Simulation summary

A vacancy–carbon defect pair (Va_{N}–C_{N}) in c-BN (defect charge +2, Cs point symmetry) was studied in RPBE at r2SCAN's lattice, where its length of the shortest C–B bond at the defect center equals 1.480 Å.